First-principles data

In experiments on ThOSe (P4/nmm), the density is 9.49 g/cm³ (PbFCl type, X-ray density, X-ray diffraction). r2SCAN+D4 predicts that ThOSe (P4/nmm) has a density of 9.50 g/cm³ and an energy above competing phases of -103 meV/atom.

r2SCAN predicts that Bi2MgO6 (P42/mnm) (no spin) has a density of 7.81 g/cm³ and a cohesive energy of 3.98 eV/atom.

PBEsol predicts that strontium orthotellurate (Sr3TeO6) (#148) has a density of 5.44 g/cm³.

r2SCANh gives La7CrTi8Sb8O48 (#149) a density of 5.59 g/cm³ and an energy above competing phases of 49 meV/atom.

r2SCAN predicts that LaCuS3 (#4) has a density of 4.63 g/cm³, an energy above competing phases of 107 meV/atom and a cohesive energy of 4.64 eV/atom.

r2SCAN predicts that CuZr32Te31 (#8) has a density of 7.31 g/cm³, an energy above competing phases of 54 meV/atom, a cohesive energy of 4.97 eV/atom and a states at Fermi level of 0.41 per eV per atom.

r2SCAN+rVV10 predicts that YSiTe3 (#11) has a density of 5.32 g/cm³, an energy above competing phases of 224 meV/atom, a cohesive energy of 4.02 eV/atom and a states at Fermi level of 0.31 per eV per atom.

r2SCAN gives ordered Mg0.75Zn0.25S (#31) a density of 2.53 g/cm³, an energy above competing phases of 24 meV/atom and a cohesive energy of 3.77 eV/atom.

r2SCAN gives BeGeAsP (#9) a density of 4.19 g/cm³, an energy above competing phases of 3 meV/atom and a cohesive energy of 3.77 eV/atom.

Experiment gives TiO2 (P42/mnm) a density of 4.25 g/cm³ (rutile, from X-ray cell) and a cohesive energy of 458 kcal/mol (rutile). r2SCAN gives rutile titanium dioxide a density of 4.25 g/cm³, an energy above competing phases of 14 meV/atom and a cohesive energy of 6.76 eV/atom.

Experiment gives Sr3AlSb3 (Cmce) a density of 4.58 g/cm³ (orthorhombic, X-ray density). r2SCAN predicts that Sr3AlSb3 (Cmce) has a density of 4.50 g/cm³, an energy above competing phases of -31 meV/atom and a cohesive energy of 3.46 eV/atom.

r2SCANh predicts that La7Ti8RuSb8O48 (#5) has a density of 5.60 g/cm³.

r2SCAN predicts that CuSn2As3 (#9) has a density of 5.69 g/cm³, an energy above competing phases of -51 meV/atom, a cohesive energy of 3.25 eV/atom and a states at Fermi level of 0.02 per eV per atom.

r2SCAN+rVV10 predicts that Pb15RhTe24 (#1) has a density of 7.82 g/cm³, an energy above competing phases of 112 meV/atom, a cohesive energy of 3.10 eV/atom and a states at Fermi level of 0.27 per eV per atom.

r2SCAN gives SrNb2O4 (#57) a density of 5.95 g/cm³, an energy above competing phases of 22 meV/atom and a cohesive energy of 6.59 eV/atom.

r2SCAN+rVV10 gives Mg2CdO3 (#164) a density of 5.53 g/cm³, an energy above competing phases of 53 meV/atom and a cohesive energy of 4.65 eV/atom.